Calculated properties

Within r²SCAN+rVV10, Cr3Si-type HgZr₃ is found to have a shear modulus μ of 66 GPa and an elastic modulus of 167 GPa.
Within DFT-LDA, trigonal CTa₂Te₂ in P3̄m1, no. 164 is found to have a shear modulus μ of 60 GPa and an elastic modulus of 140 GPa.
orthorhombic Cu₅Ni in Cmmm, no. 65 was studied in r²SCAN, where its shear modulus μ equals 63 GPa and its elastic modulus equals 168 GPa.
Within r²SCAN, Ra3Y(BO3)3 in R-3 is found to have a shear modulus μ of 35 GPa and an elastic modulus of 92 GPa.
Within r²SCAN+rVV10, tetragonal Br₅Cs₂Mn in P4/mmm, no. 123 is found to have a shear modulus μ of 8 GPa and an elastic modulus of 19 GPa.
tetragonal N₂NbSc in P4/mmm, no. 123 was studied in r²SCAN+rVV10, where its shear modulus μ equals 177 GPa and its elastic modulus equals 437 GPa.
Within r²SCAN, SrCdGe in Pnma is found to have a shear modulus μ of 30 GPa and an elastic modulus of 75 GPa.
Sr3Au2 in R-3 was studied in r²SCAN+rVV10, where its shear modulus μ equals 12 GPa and its elastic modulus equals 33 GPa.
H-type La2Si2O7 in P-1 was studied in r²SCAN, where its shear modulus μ equals 46 GPa and its elastic modulus equals 117 GPa.
Within r²SCAN, orthorhombic BaLiSb in Pnma, no. 62 is found to have a shear modulus μ of 20 GPa and an elastic modulus of 50 GPa.
orthorhombic NbSiW in Pnma, no. 62 was studied in r²SCAN, where its shear modulus μ equals 111 GPa and its elastic modulus equals 287 GPa.
trigonal Cu₂P₂Zr in P3̄m1, no. 164 was studied in GGA-PBEsol, where its shear modulus μ equals 62 GPa and its elastic modulus equals 163 GPa.
orthorhombic Cs₂LiO₄V in Cmc2₁, no. 36 was studied in r²SCAN, where its shear modulus μ equals 12 GPa and its elastic modulus equals 32 GPa.
α-PbSnF4 in P4/nmm was studied in r²SCAN+rVV10, where its shear modulus μ equals 13 GPa and its elastic modulus equals 36 GPa.
Within r²SCAN, monoclinic OSc₄Zr in C2/c, no. 15 is found to have a shear modulus μ of 48 GPa and an elastic modulus of 120 GPa.
antifluorite GeMg₂ was studied in r²SCAN, where its shear modulus μ equals 50 GPa and its elastic modulus equals 115 GPa. In the lab, it shows a shear modulus of 46.8 GPa (Voigt average from measured stiffnesses).